DFT results

- C_i at the Σ3(111)[1-10] STGB in bcc W, 1 C per 0.17 nm² of GB, tension ⊥ GB, 0 K, fixed lateral cell, 30-site bicrystal, min. lateral size 4.5 Å, GB–GB distance 14 Å: RPBE (remark: not checked against measurements) last normal stress before it first gives way 32.8 GPa